compound; symmetry; system; theory; remark; formation energy [eV]
YAgS2; P-421m; neutral S vacancy, 32-atom cell, from the pure elements; PBEsol; -; 3.14
InSbSSe2; -; neutral Se antisite on the In site (Se_In) in a sheet, 35-atom cell, from the pure elements; SCAN+rVV10; doubtful: it includes the strain energy of another functional's geometry; 2.33